First-principles data

1. initially bare GaAs(110) surface at HF coverage of 0.7 nm⁻², 1.35 nm² cell: r2SCAN+rVV10 (remark: from a provisional projection) average ICOHP of the H-As bonds for added H coordinated to 1 As -6.03 eV, ICOBI bond index of the H–As bonds, averaged over added H with As coordination number 1 0.95